Simulation summary

Compound	Space group	System	Method	Remark	Result
iridium	No. 225	hydrogen in an interstitial position (H_i), alternative low-energy site, H coordinated by 4 Ir, 1.67 Å from the nearest ideal Ir position	r²SCAN	rough, from a coarse k-mesh	Ω_rel 3.8 Å^3
hydroxylated monoclinic HfO2(-111), with 2.3 terminal OH and 2.3 bridging OH per nm²	-	band of the O-H stretch of hydrogen-bonded OH bonded to two Hf (the 3rd highest in wavenumber of 3 such; one mode per cell) at the reacting site after the step (O)2HfCl2* + H2O → (O)2HfCl(OH)* + HCl (earlier: HfCl4 binds at O-H and loses Cl as HCl, then the grafted group loses Cl as HCl to another O-H), 1.3 nm² cell	rev-vdW-DF2	not checked against measurements; the product may have lower forms	I_IR per cell (E ⊥ surface) 30 km/mol
low-density a-InGaZnO4 (ρ = 5.53 g/cm³)	-	O atom (bonded to 2 In and 1 Ga; 3.05 Å from the defect) at interstitial H (charge -1; as H on metal; nearest metals In at 1.8 Å, In at 2.0 Å, In at 3.3 Å, Zn at 3.4 Å and Ga at 3.4 Å)	HSE06 on r²SCAN geometries	such values missed their lab check; a learned potential made the glass; usually not the lowest form at this charge	¹⁷O quadrupolar coupling constant C_Q 2.77 MHz
HfO2/SiO2 on a (110)-oriented silicon substrate	-	model's 2 O atoms bonded to two Hf and one Si in the amorphous SiO2 on the channel's lower face in a stack	PBEsol on HSE06 geometries	atoms' shifts narrowly missed their lab check; one small model of the interface; includes this model's interface dipole	mean initial-state O 1s binding energy relative to its average within the amorphous SiO2 film on the top face of the channel 0.20 eV; lowest initial-state O 1s chemical shift referenced to the average binding energy in the interior of the amorphous SiO2 on the upper channel surface 0.08 eV; max ΔBE_initial(O 1s) vs. the interior average of a-SiO2 on the upper channel surface 0.32 eV
pristine β-Si3N4(0001)	-	band of the C-H stretch of CH3 bonded to N (the 3rd highest in wavenumber of 3 such; one mode per cell) at the reacting site after the step Hf(NEtMe)4 → Hf(NEtMe)3* + NEtMe*, lateral cell size 1.5 nm²	r²SCAN+rVV10	not checked against measurements; the product may have lower forms	I_IR per cell (E ⊥ surface) 17 km/mol
one NO molecule on free-standing monolayer h-BN with a triangular nine-atom hole (six B and three N) whose 9 rim atoms each carry one H	-	in its physisorption well on the way in	RPBE-D3(0) on r²SCAN+rVV10 geometries	-	total magnetic moment μ_tot (spin contribution) 1 Bohr magnetons
CH2-bridged OSG (SiCOH) with CH2 at 25% of the bridging sites (modeled as Si32C16O48H32)	-	one CO2 molecule	transition-state theory on r²SCAN on r²SCAN+rVV10 geometries	not checked against measurements; the glass is a bond-switching model; may hold only below about 10^4 Pa; uncertain by an order of magnitude or more; a real film may be far more permeable; in some cells a lower path may be missing	base-10 logarithm of the dilute-gas permeability P in mol/(m s Pa) at 25 °C, median across 5 cells -27.6
hydroxylated monoclinic ZrO2(-111), with 4.5 bridging OH per nm²	-	surface O atom (bonded to 3 Zr, and to Zr of the adsorbate; 0.9 Å below the adsorbate-free surface's top heavy atom) beside the adsorbed product of the step O-H* + Zr(NEtMe)4 → O-Zr(NEtMe)3* + HNEtMe, coverage 0.75 per nm²	HSE06 ΔSCF on r²SCAN+rVV10 geometries	its lab check passed, but had no case like this; the product may have lower forms	O 1s binding energy (referenced to the vacuum level of the adsorbate-free surface, calibrated to one measured line) 534.53 eV; binding energy offset of the oxygen 1s photoemission peak from the substrate's own peak -0.10 eV
SiHCl3* → SiHCl2* + Cl* on the Si-terminated Mo5Si3(110) surface	-	-	harmonic transition-state theory on RPBE//rev-vdW-DF2	the reactant is unbound in this method, so this means little	decadic logarithm of the forward rate coefficient in s⁻¹ at 200 °C 4.7; decadic logarithm of the forward rate coefficient in s⁻¹ at 300 °C 5.9; decadic logarithm of the forward rate coefficient in s⁻¹ at 400 °C 6.8
amorphous SiO2 surface with an OH density of 4.1 nm⁻²	-	methylsilane adsorbed, lateral cell area: 1.45 nm²	ωB97M-V//r²SCAN+rVV10	not checked against measurements; one patch of a glass that a learned potential made; the slab has a lower form	molecular ΔE_ads (negative for binding) -0.53 eV
O-transfer step from adsorbed MoO(C6H6) to the Mo(321) surface, MoO(C6H6)* → Mo(C6H6)* + O*	-	-	optB88-vdW//rev-vdW-DF2	this method puts whole depositions too far uphill	ΔE of reaction with adsorbates at infinite separation 0.24 eV
hydroxylated (0001) surface of α-Al2O3 at a bridging OH coverage of 15.3 nm⁻²	-	band of the O-H stretch of hydrogen-bonded OH bonded to two Al (the higher in wavenumber of 2 such; one mode per cell) at the reacting site after the step O-H* + MoCl5 → O-MoCl4* + HCl, lateral cell size 1.4 nm²	rev-vdW-DF2	not checked against measurements; the product may have lower forms	I_IR per cell (E ⊥ surface) 11 km/mol
Al2O3 on (001)-oriented Si	-	Al atom (bonded to 5 O at 1.79 to 2.04 Å; 1.9 Å into the amorphous Al2O3 from the interface) in a stack	r²SCAN ΔSCF on HSE06 geometries	atoms' shifts narrowly missed their lab check; one small model of the interface; the frozen core made Al's shifts 12% off in test molecules	Al 2p core-level shift with respect to the mean binding energy in the a-Al2O3 interior 1.00 eV
CO2(ads) on NiAl(110) with Al/Ni termination	-	-	rev-vdW-DF2	this method missed its lab check	energy of adsorption (negative = exothermic) -0.70 eV; ΔE_form with H2O, CH4 and H2 gases as the energy reference 1.28 eV
aqueous Si(OH)2-O in the ring Si(OH)2O(SiH2O)4	-	dash indicates the target bond, before onset of attack	ωB97M-V/SMD//B3LYP-D4	-	Si-O WBO (bond to leaving group) 0.71; q_IAO(central Si) 1.96 e; IAO charge on the leaving O -1.02 e; E(HOMO) -10.848 eV; LUMO level (possibly a diffuse orbital) 0.760 eV
amorphous indium gallium zinc oxide (In:Ga:Zn = 1:1:2 in atomic ratio) with interstitial oxygen	-	at a site where it rests at charge 0 as a peroxide ion, with O bonded to Zn at 1.98 Å, In at 2.30 Å, In at 2.33 Å, and O bonded to Zn at 2.05 Å, Zn at 2.30 Å, Fermi level at the conduction band minimum, against ½O2	r²SCAN	a learned potential made the glass; not checked against measurements, and a related check on crystals missed; one site in one model	defect formation energy E^f[X^q] for q = -2 -1.50 eV
H-transfer step from adsorbed CH3CHCHC to the Ru(10-11) surface, CH3CHCHC* → CH3CCHC* + H*	-	-	non-spin-polarized r²SCAN+rVV10//rev-vdW-DF2 in VASP	the same calculation in rev-vdW-DF2 missed its lab check; these minima needn't be the lowest	E_TS − E_min, with min the local minimum just before the transition state 0.293 eV; E_a,rev from the local minimum directly following the TS 0.640 eV
epitaxial Co strained to the in-plane lattice of Re(0001)	-	-	r²SCAN+rVV10	this method missed its lab check on wetting	cohesive energy per atom of the first monolayer on the substrate, including film–substrate bonding, vs. free atoms (positive = bound) 4.81 eV; overlayer-to-subsurface energy difference per atom, E_sub − E_surf, for the first ML capped by one substrate layer 0.60 eV
diamond cubic silicon	-	carbon–vacancy pair (C_Si–V_Si), charge -2, atom: Si with 4 Si at 2.34 to 2.92 Å, 2.1 Å from the defect	HSE06 ΔSCF on r²SCAN geometries	such values missed their lab check; the ground state's spin is unsure; one k-point can split like atoms by about 0.3 eV; the frozen core may make Si's shifts 10 to 20% too large	E_B(Si 2p) − E_B(Si 2p, perfect crystal) -1.11 eV
B/P co-doped amorphous silica (3 B and 2 P per 14 Si, Si28B6P4O75 supercell)	-	one NH3 molecule, at the diffusion bottleneck of one supercell, ring containing 8 Si, 3 B, 1 P and 12 O, centred 2.08 Å from the nearest atom of the undistorted network, closest approach H···O 1.91 Å	transition-state theory on r²SCAN+rVV10	not checked against measurements; the glass is a bond-switching model; may hold only below about 10^-1 Pa; a lower path may be missing; uncertain by an order of magnitude or more; a real film may be far more permeable	log10 permeability coefficient (mol m⁻¹ s⁻¹ Pa⁻¹) for that cell at 25 °C, dilute gas -27.0
gas-phase reaction GeCl3(NMe2) → GeHCl3 + MeN=CH2	-	-	PBE0-D3(BJ)	not checked against measurements	ΔH‡ (298 K), one step 298.0 kJ/mol; entropy of activation at 298 K and 1 bar (one step) 3 J/(mol K)
bare β-Ga2O3(010)	-	C atom (in C5H7O2; bonded to O and 2 C; one of 2 alike) of reacted acetylacetone (enol) (split into C5H7O2 (on Ga) and H (on O)), coverage 0.73 per nm²	PBEsol ΔSCF on r²SCAN+rVV10 geometries	its lab check passed, but had no case like this; the surface is metastable, as it has a lower form; other products may be lower; less sure, as electrons probably drifted into a level that the hole pulls down	C 1s binding energy (referenced to the vacuum level of the adsorbate-free surface, calibrated to one measured line) 293.19 eV
reaction RuCp2* + H* → Ru(Cp)* + CpH* on Ru/Si-terminated CsCl-type RuSi(110)	-	-	RPBE//rev-vdW-DF2	the path may rise further; only an estimate, as no saddle converged	E_a relative to separately adsorbed reactants 0.08 eV
gaseous Sb(CF3)Cl2⁻	-	doublet, anion of: dichloro(trifluoromethyl)antimony	ωB97X-D3(BJ)	-	Sb–C separation 2.231 Å; r(Sb-Cl) (center to ligand) 2.558 Å; angle between the Sb–C and Sb–Cl bonds 86 °; chlorine–antimony–chlorine angle 161 °